Computed values

At the revTPSS level, a free-standing 2D crystal of HfSe2 shows an EA of 5.0 eV.

According to GGA-PBEsol, a (010)-oriented Sc2GeHfO7 surface [Cm, #8] (8.8 Å thick film) has an EA of 2.9 eV.

According to GGA-PBE, the (11-20) surface of RbTlSnF6 [P3m1] (12.4 Å film) has an EA of 2.9 eV.

At the GGA-PBE level, a (110)-oriented SnSSe surface [Imma, #74] (10.6 Å thick film) shows an EA of 5.2 eV.